## clean Ru(0001), reaction MeSO3H → O3SMe* + H* (by O-H scission; MeSO3H = methanesulfonic acid), 1.01 nm² supercell
r2SCAN+rVV10 results
remark: not checked against measurements
reaction energy from the separated reactants to the adsorbed products: -2.86 eV

## bare amorphous Al2O3, reaction [C6H5N]H* + Ru(EtCp)2 → [C6H5N]Ru(EtCp)* + EtCpH (Ru(EtCp)2 = bis(ethylcyclopentadienyl)ruthenium) at a full inhibitor layer of aniline (bound by aniline → C6H6N* + H*; 2.7 per nm²), less one molecule per cell,, 1.11 nm² cell, gas at 10 Pa
transition-state theory on rev-vdW-DF2//r2SCAN+rVV10 results
remark: not checked against measurements; one patch of a glass that a learned potential made; with estimated vibrations
log10 kr (reverse reaction, kr in s⁻¹) at 250 °C: 0.8
Arrhenius desorption energy E_des of the gaseous product, T = 250 °C: 0.61 eV
base-10 logarithm of the product desorption rate constant in s⁻¹ at 250 °C: 12.1
base-10 logarithm of the reactive sticking coefficient, 250 °C: -29.0

## bare W(110), reaction C6H13F3NSi* → C3H4F3* + C3H9NSi* at a full inhibitor layer of (dimethylamino)dimethyl(3,3,3-trifluoropropyl)silane (bound by SiMe2(C2H4CF3)(NMe2) → SiC6H13NF3* + CH3*; 1.3 per nm²), 1.48 nm² cell
transition-state theory on r2SCAN+rVV10 results
remark: this method missed its lab check on layers' densities and losses; with estimated vibrations
Arrhenius activation energy in the forward direction at 250 °C: 0.70 eV
log10 of the forward-reaction A-factor (in 1/s) at 250 °C: 13.2
log10 of the forward rate constant in s⁻¹ at 250 °C: 6.4
log10 of the site-normalised forward rate (s⁻¹) at 250 °C, reverse step neglected: 6.4

## clean Co(0001), reaction Ru(EtCp)2 → Ru(EtCp)* + EtCp* (Ru(EtCp)2 = bis(ethylcyclopentadienyl)ruthenium) at a full inhibitor layer of butylphosphonic acid (bound by BuPO3H2 → PC4H10O3* + ½ H2; 5.4 per nm²), 1.47 nm² surface unit cell, gas-phase pressure of 10 Pa
transition-state theory on r2SCAN+rVV10 results
remark: not checked against measurements; a surface atom is drawn up, over an unknown barrier; from a constrained structure, not a true saddle; the top may be a constrained point on the way into the layer; with estimated vibrations
Arrhenius activation energy referenced to the adsorbed state at 250 °C: 4.66 eV
log10(A / s⁻¹) for the reaction from the adsorbed state at 250 °C: 13.1
log10 of the rate constant from the adsorbed state in s⁻¹ at 250 °C: -31.8
base-10 logarithm of the reactive sticking coefficient, 250 °C: -46.5

## amorphous HfO2 surface bearing 6.7 OH groups per nm², inhibitor layer of CF3C2H4SH (bound by CF3C2H4SH + OH* → C3H4SF3* + H2O), 1.19 nm² supercell
ωB97M-V//r2SCAN+rVV10 results
remark: r2SCAN+rVV10 missed its lab check on layers' densities and losses; one patch of a glass that a learned potential made
mean reaction energy of the molecules added between 0 and 0.8 per nm²: -0.25 eV

## clean TiN(100), Mo(CO)6 adsorbed on a full inhibitor layer of hexafluoroacetylacetone (enol) (bound by Hhfac → C5HO2F6* + ½ H2; 2.8 per nm²), less one molecule per cell,, 1.78 nm² surface unit cell, gas-phase pressure of 10 Pa
transition-state theory on optB88-vdW//r2SCAN+rVV10 results
remark: not checked against measurements; its electronic state is in doubt; with estimated vibrations
common logarithm of the fraction of sites occupied by the intact molecule at equilibrium at 250 °C, disregarding reactions: -8.6

## amorphous SiO2 surface bearing 4.1 OH groups per nm², reaction O-H* + Ta(NtBu)(NMe2)3 → O-Ta(NtBu)(NMe2)2* + HNMe2 (Ta(NtBu)(NMe2)3 = (tert-butylimido)tris(dimethylamido)tantalum) at a full inhibitor layer of (dimethylamino)trimethylsilane (bound by SiMe3(NMe2) + H* → SiC3H9* + C2H7N; 2.8 per nm²), less one molecule per cell,, 1.45 nm² surface unit cell, gas-phase pressure of 10 Pa
transition-state theory on ωB97M-V//r2SCAN+rVV10 results
remark: not checked against measurements; includes a rearrangement of the surface; one patch of a glass that a learned potential made; the slab has a lower form; with estimated vibrations
log10 kr (reverse reaction, kr in s⁻¹) at 250 °C: 4.3
base-10 logarithm of the reactive sticking coefficient, 250 °C: -0.5

## bare NiSi(010), in the setting Pnma, whose b is the shortest axis, reaction [C6H5N]H* + Hf(NMe2)4 → [C6H5N]Hf(NMe2)3* + HNMe2 (Hf(NMe2)4 = tetrakis(dimethylamido)hafnium) at a full inhibitor layer of aniline (bound by aniline → C6H6N* + H*; 2.7 per nm²), 1.13 nm² cell, gas at 10 Pa
transition-state theory on rev-vdW-DF2//r2SCAN+rVV10 results
remark: not checked against measurements; an unconfirmed saddle; other bonds change too; the slab has a lower form; with estimated vibrations
base-10 logarithm of the per-site net rate in s⁻¹ at 150 °C, assuming no competing reactions: -13.0
base-10 logarithm of the per-site net rate in s⁻¹ at 250 °C, assuming no competing reactions: -11.9
base-10 logarithm of the per-site net rate in s⁻¹ at 350 °C, assuming no competing reactions: -11.1

## clean Cu(111), reaction [C4H9S]* + Ru(PhEt)(Et-chd) → [C4H9S]Ru(PhEt)* + Et-chd (Ru(PhEt)(Et-chd) = (1-ethyl-1,4-cyclohexadiene)(ethylbenzene)ruthenium) at a full inhibitor layer of butanethiol (bound by BuSH → C4H9S* + ½ H2; 6.1 per nm²), 1.48 nm² surface unit cell, gas-phase pressure of 10 Pa
transition-state theory on optB88-vdW//r2SCAN+rVV10 results
remark: not checked against measurements; from a constrained structure, not a true saddle; its electronic state is in doubt; with estimated vibrations
log10 of the rate constant from the adsorbed state in s⁻¹ at 250 °C: -59.0

## clean Mo(110), reaction [C4H7O]* + MoF6 → F* + [C4H7O]MoF5* at a full inhibitor layer of butanal (bound by butanal → C4H7O* + ½ H2; 5.9 per nm²), 1.54 nm² supercell
r2SCAN+rVV10 results
remark: other bonds change too
dTS(Mo–O), reacting atoms: 2.28 Å
shorter reacting Mo-F distance at the transition state: 2.08 Å
d_long(Mo-F) of the reacting pairs at the TS: 2.72 Å

## hydrogen-terminated silicon (110) surface with one H atom on each topmost Si, reaction MoOCl4 → MoOCl3* + Cl* (opening one of the surface's Si-Si bonds), 1.25 nm² supercell
r2SCAN+rVV10 results
remark: this method missed its lab check on barriers; a higher saddle may lie on the way; a spin crossing wasn't calculated; an approximate top, which may be no true saddle; an electron probably moves on adsorption; its electronic state is in doubt
surface reaction barrier starting from the adsorbed state: 1.68 eV

## NH2/NH-terminated amorphous Si3N4 (4.3 NH2/nm², 4.3 NH/nm²), tricarbonyl(trimethylenemethane)ruthenium adsorbed on a full inhibitor layer of octylphosphonic acid (bound by OctPO3H2 + NH2* → PC8H18O3* + NH3; 4.3 per nm²), less one molecule per cell,, 1.16 nm² surface unit cell, gas-phase pressure of 10 Pa
transition-state theory on HSE06-D3(BJ)//r2SCAN+rVV10 results
remark: not checked against measurements; energies may be too low, as the slab itself rearranged; one patch of a glass that a learned potential made; the reference layer relaxed to a lower form; the slab has a lower form; with estimated vibrations
common logarithm of the fraction of sites occupied by the intact molecule at equilibrium at 250 °C, disregarding reactions: -8.0

## Si0.5Ge0.5(100)(2×1) at 1 ML H coverage (one H on each dimer atom), reaction Ge-H* + Ru(dmbd)(CO)3 → Ge-Ru(CO)3(dmbd·H)* (Ru(dmbd)(CO)3 = tricarbonyl(2,3-dimethylbutadiene)ruthenium), 1.22 nm² supercell
optB88-vdW//r2SCAN+rVV10 results
remark: not checked against measurements; one random arrangement of the alloy
reaction energy from the separated reactants to the adsorbed products: -0.62 eV

## wurtzite-structure (B4) CoO(0001) with 5.7 bridging OH per nm², standing in for the native oxide of cobalt, reaction O-[C6H11]* + MoO2Cl2 → O-MoOCl2(O[C6H11])* at a full inhibitor layer of 3-hexyne (bound by hexyne + H* → C6H11*; 2.8 per nm²), less one molecule per cell,, 1.40 nm² surface unit cell, gas-phase pressure of 10 Pa
transition-state theory on rev-vdW-DF2//r2SCAN+rVV10 results
remark: not checked against measurements; an unconfirmed saddle; its electronic state is in doubt; other bonds change too; the product can fall back, so it assumes a further step that takes 1 s; this method nearly closes the oxide's gap; with estimated vibrations
base-10 logarithm of the per-site net rate in s⁻¹ at 250 °C, assuming no competing reactions: -5.4
base-10 logarithm of the per-site net rate in s⁻¹ at 400 °C, assuming no competing reactions: -3.2
base-10 logarithm of the per-site net rate in s⁻¹ at 550 °C, assuming no competing reactions: -4.3

## hydroxylated monoclinic ZrO2(-111), with 4.5 bridging OH per nm², reaction [C4H9S]* + Zr(NMe2)4 → NMe2* + [C4H9S]Zr(NMe2)3 (Zr(NMe2)4 = tetrakis(dimethylamido)zirconium) at a full inhibitor layer of butanethiol (bound by BuSH + OH* → C4H9S* + H2O; 3.0 per nm²), less one molecule per cell,, 1.33 nm² cell, gas at 10 Pa
transition-state theory on optB88-vdW//r2SCAN+rVV10 results
remark: not checked against measurements; no saddle was found; the adsorbed product is only the whole precursor, with a bridging ligand; the products lie above the transition state; with estimated vibrations
base-10 logarithm of the per-site net rate in s⁻¹ at 150 °C, assuming no competing reactions: -3.0
base-10 logarithm of the per-site net rate in s⁻¹ at 250 °C, assuming no competing reactions: -1.7
base-10 logarithm of the per-site net rate in s⁻¹ at 350 °C, assuming no competing reactions: -0.9